First-principles data

Calculations on rhombohedral Ga6ZnAg8 (R-3) with r2SCAN meta-GGA yield an electrons per atom (filled shells, Ag 4d) of 9.8, a band centre from the Fermi level (filled shells, Ag 4d) of -5.18 eV, an electrons per atom (filled shells, Zn 3d) of 10, a band centre from the Fermi level (filled shells, Zn 3d) of -7.54 eV, an electrons per atom (filled shells, Ga 4s) of 1.3 and a band centre from the Fermi level (filled shells, Ga 4s) of -6.33 eV.

With r2SCAN meta-GGA, we obtain for tetragonal Cu12Pt3Ni (P4/mmm) a states at the Fermi level per eV per atom of its element (Ni 3d) of 0.79, a states at the Fermi level per eV per atom of its element (Pt 5d) of 0.28 and a states at the Fermi level per eV per atom of its element (Cu 3d) of 0.20.

Calculations on hexagonal Ag3BaTe3 (P63/m) with r2SCAN+rVV10 yield an electrons per atom (filled shells, Ag 4d) of 9.9, a band centre from the Fermi level (filled shells, Ag 4d) of -4.31 eV, an electrons per atom (filled shells, Ba 5p) of 6.0, a band centre from the Fermi level (filled shells, Ba 5p) of -13.30 eV, an electrons per atom (filled shells, Te 5s) of 1.9 and a band centre from the Fermi level (filled shells, Te 5s) of -10.87 eV.

With r2SCAN+rVV10, we obtain for orthorhombic Bi2AlCs3 (Ibam) a mean Bader basin volume (Cs) of 43.7 Å³, a mean Bader basin volume (Al) of 15.3 Å³ and a mean Bader basin volume (Bi) of 61.0 Å³.

Calculations on orthorhombic Ni6Ca3Sb4As2 (Immm) with r2SCAN meta-GGA yield an interband ε2 (0.5 eV) of 47, an interband ε2 (0.75 eV) of 30, an interband ε2 (1 eV) of 18, an interband ε2 (1.25 eV) of 17, an interband ε2 (1.5 eV) of 18 and an interband ε2 (2 eV) of 14.

With r2SCAN meta-GGA, we obtain for rhombohedral Cu3AgSe3 (R-3) a resistivity times mean free path along worst axis of 26.9 ×10⁻¹⁶ Ω m².

Calculations on TaPtGe (Pnma) with r2SCAN meta-GGA yield an absorption of a small sphere in water (400 to 700 nm) of 12 μm²/μm³ and an absorption of a small sphere in water (700 to 1350 nm) of 4.9 μm²/μm³.

With r2SCAN meta-GGA, we obtain for MoFe14Ga (Cmmm) a magnetisation of 2.11 T and a spin polarisation at Fermi level of -24 %.

With r2SCAN meta-GGA, we obtain for HfTiP2 (P63mc) an electrons per atom (filled shells, Hf 5d) of 3.2, an electrons per atom (filled shells, Ti 3d) of 2.9, a band centre from the Fermi level (filled shells, Ti 3d) of -2.72 eV, an electrons per atom (filled shells, P 3p) of 3.8 and a band centre from the Fermi level (filled shells, P 3p) of -4.00 eV.

Calculations on the 155Gd Mössbauer effect in orthorhombic Pd2GdGe (Pnma) with r2SCAN meta-GGA yield an isomer shift against a source in SmPd3 (Gd) of 0.36 mm/s, a quadrupole coupling (Gd) of 3.41 mm/s, a field gradient Vzz (Gd) of 7.75 ×10²¹ V/m² and a field gradient's asymmetry (Gd) of 0.75.

Calculations on tetragonal Al5CoMn (P4/mmm) with r2SCAN meta-GGA yield a colour CIELAB (L*) of 77, a colour CIELAB (a*) of 3, a colour CIELAB (b*) of 1 and a colour CIELAB (C*) of 3.

Calculations on rhombohedral Pd3Mg2As (R-3m) with r2SCAN meta-GGA (remark: metallic, and in good metals electrons carry most of the heat) yield a bulk over shear modulus of 2.99, a longitudinal sound speed of 4.86 km/s, a transverse sound speed of 2.34 km/s, a mean sound speed of 2.63 km/s, a Debye temperature of 306 K and a minimum lattice thermal conductivity of 0.81 W/(m K).

Calculations on Hf2Zr2Al3 (P6/mmm) with r2SCAN meta-GGA yield a volume of 19.4 Å³ per atom.

With r2SCAN meta-GGA, we obtain for hexagonal CuTb3SiSe7 (P63) a distance to the next valence band of 0.00 eV.

Calculations on triclinic C11H15N5S (P-1) with r2SCAN+rVV10 yield a bulk over shear modulus of 2.48, a longitudinal sound speed of 4.02 km/s, a transverse sound speed of 2.06 km/s, a mean sound speed of 2.30 km/s, a Debye temperature of 329 K and a minimum lattice thermal conductivity of 1.0 W/(m K).

Calculations on orthorhombic Pd5RhSc2 (Pbam) with r2SCAN meta-GGA yield a permittivity at 633 nm (ε1) of 15 and a permittivity at 633 nm (ε2) of 17.